Simulation summary

formula, space group, case, theory, result
TiSi3O8, I-42d, "chemically ordered, I-4", r²SCAN, mass per unit volume 1.956 g cm⁻³; mean nearest-neighbor separation 1.624 Å; lattice parameter a 7.604 Å; c 15.28 Å
TiAl2BaO6, P4/mmm, -, r²SCAN, calculated minimum direct energy gap 1.052 eV